With GGA-PBEsol, we obtain for Ba2BiNbO6 (space group Pmm2) (remark: doubtful) a mean electron mass of 2.92 electron masses. With DFT-LDA, we obtain for trigonal AlGaN$_2$ (space group P3m1) (-0.5% uniaxial strain parallel to [1-100]) a mean electron mass of 0.25 electron masses. With GGA-PBEsol, we obtain for monoclinic Cd$_4$SSe$_2$Te (space group Pm) (biaxially strained by +1% in the (001) plane) (remark: doubtful: the gap is so narrow that the bands may be inverted) a mean electron mass of 0.05 electron masses. Calculations on monoclinic Al$_4$As$_3$Sb (space group Cm) with r2SCAN meta-GGA yield a mean electron mass of 0.23 electron masses. With mBJ, we obtain for rhombohedral Mg$_2$Zn$_5$O$_7$ (space group R3m) a mean electron mass of 0.38 electron masses. Calculations on orthorhombic Mg$_2$ZnO$_3$ (space group Immm) (biaxially strained by +4.5% in the (001) plane) with GGA-PBEsol yield a mean electron mass of 0.27 electron masses. Calculations on InGa3P2As2 (space group Amm2) with DFT-LDA yield a mean electron mass of 0.06 electron masses. With GGA-PBEsol, we obtain for Mg2SnSiN4 (space group I-4) (-2% biaxial strain in the (001) plane) a mean electron mass of 0.26 electron masses. With GGA-PBE, we obtain for orthorhombic HfZr$_3$O$_8$ (space group C222) (biaxially strained by +2.25% in the (001) plane) a mean electron mass of 0.69 electron masses. Calculations on trigonal CdS (space group P3m1) with DFT-LDA yield a mean electron mass of 0.09 electron masses. When CdS (P63mc) is measured, the electron mass is 0.2 m_e (0 K). Calculations on 1T-HfSe$_2$ (biaxially strained by +1.5% in the (0001) plane) with rev-vdW-DF2 yield a mean electron mass of 0.50 electron masses. Calculations on trigonal Cu$_4$InGa$_3$O$_8$ (space group P-3m1) with r2SCAN meta-GGA yield a mean electron mass of 0.56 electron masses. With r2SCAN meta-GGA, we obtain for tetragonal Mg$_2$CdZnO$_4$ (space group P4/mmm) a mean electron mass of 0.24 electron masses. Calculations on orthorhombic HfGeSi$_2$O$_8$ (space group Imm2) (biaxially strained by +1% in the (001) plane) with GGA-PBEsol yield a mean electron mass of 0.36 electron masses. Calculations on hexagonal MgZn$_2$O$_3$ (space group P6$_3$mc) (under 3 GPa) with r2SCAN meta-GGA yield a mean electron mass of 0.26 electron masses. With GGA-PBE, we obtain for orthorhombic ZrO$_2$ (space group Pbcn) a mean electron mass of 1.43 electron masses. With RPBE, we obtain for a freestanding sheet of SnPtS$_2$Se$_2$ (biaxially strained in plane by -1.2%) a mean electron mass of 0.52 electron masses. Calculations on Ga4Al4P3As5 (space group Pm) (+0.8% uniaxial strain along [010]) with GGA-PBEsol yield a mean electron mass of 0.15 electron masses. With DFT-LDA, we obtain for YAlO3 (space group Imma) (-1% biaxial strain in the (001) plane) a mean electron mass of 0.77 electron masses. Calculations on monoclinic H$_4$MgO$_2$BrCl (space group Cm) with GGA-PBE yield a mean electron mass of 0.40 electron masses. With r2SCAN meta-GGA, we obtain for monoclinic Ge$_2$Si$_3$ (space group C2/m) (+2% (001) biaxial strain, out-of-plane dimension fixed) a mean electron mass of 0.26 electron masses. With GGA-PBEsol, we obtain for In2Ga2SiO8 (space group C2/m) a mean electron mass of 0.25 electron masses. Calculations on smithsonite (ZnCO$_3$) (space group R-3c) (biaxially strained by +1.6% in the (0001) plane) with GGA-PBEsol yield a mean electron mass of 0.65 electron masses. With LAK, we obtain for orthorhombic NaAgS (space group Pnma) a mean electron mass of 0.24 electron masses. Calculations on tetragonal Al$_5$P$_4$Bi (space group I-4) with revPBE+D3 (remark: doubtful) yield a mean electron mass of 0.33 electron masses. Calculations on B3 AlP with PBEsol+D3(BJ) yield a mean electron mass of 0.31 electron masses. Calculations on monoclinic GaAlO$_3$ (space group C2/m) (shear strain of +5.4% between the [001] and [010] directions) with GGA-PBE yield a mean electron mass of 0.32 electron masses. Calculations on orthorhombic AlGaAsP (space group Pmm2) (biaxially strained by +1.2% in the (010) plane) with r2SCAN meta-GGA (remark: doubtful) yield a mean electron mass of 0.36 electron masses. With r2SCAN meta-GGA, we obtain for BiAl3O6 (space group R3, rhombohedral) a mean electron mass of 0.63 electron masses. With DFT-LDA, we obtain for orthorhombic Na$_2$GeS$_3$ (space group Cmc2$_1$) (keeping the Ag$_2$GeS$_3$ lattice) a mean electron mass of 0.35 electron masses. Calculations on trigonal Sc$_2$Ge$_2$Te$_5$ (space group P-3m1) with r2SCAN+rVV10 (remark: doubtful) yield a mean electron mass of 0.47 electron masses. Calculations on tetragonal MgLaLuO$_4$ (space group I4mm) (under 12 GPa) with r2SCAN meta-GGA yield a mean electron mass of 0.53 electron masses.